crystal & space group & functional & change in cohesive energy on going from DFT to diffusion QMC [eV per atom] \\
\hline
Li2CaI4 & P4122 & diffusion Monte Carlo on cohesion (with LDA's fixed nodes, against r2SCAN) & 0.07 \\
B4 MgSe & - & diffusion Monte Carlo on cohesion (with LDA's fixed nodes, against r2SCAN) & 0.01 \\
beta-B2O3 & Cmc21 & diffusion Monte Carlo on cohesion (with LDA's fixed nodes, against r2SCAN) & -0.02 \\
rhombohedral BaAl$_2$O$_7$B$_2$ & R32, no. 155 & diffusion Monte Carlo on cohesion (with LDA's fixed nodes, against r2SCAN) & -0.03 \\
orthorhombic BaSiN$_2$ & Cmce, no. 64 & diffusion Monte Carlo on cohesion (with LDA's fixed nodes, against r2SCAN) & 0.01 \\
cubic As & I$\bar{4}$3m, no. 217 & diffusion Monte Carlo on cohesion (with LDA's fixed nodes, against r2SCAN+rVV10) & -0.14 \\
sodalite-type Al$_6$Ca$_4$O$_{12}$S & I$\bar{4}$3m, no. 217 & diffusion Monte Carlo on cohesion (with LDA's fixed nodes, against r2SCAN) & -0.05 \\
NaCl & - & diffusion Monte Carlo on cohesion (with LDA's fixed nodes, against r2SCAN) & 0.06 \\
Mg2SiSe4 & Pnma & diffusion Monte Carlo on cohesion (with LDA's fixed nodes, against r2SCAN) & 0.02 \\
AsSe2 & C2 & diffusion Monte Carlo on cohesion (with LDA's fixed nodes, against r2SCAN) & 0.05 \\
tetragonal Al$_2$SiTe & I$\bar{4}$2d, no. 122 & diffusion Monte Carlo on cohesion (with LDA's fixed nodes, against r2SCAN+rVV10) & -0.14 \\
α-Al$_2$O$_3$ & R$\bar{3}$c, no. 167 & diffusion Monte Carlo on cohesion (with LDA's fixed nodes, against r2SCAN) & 0.01 \\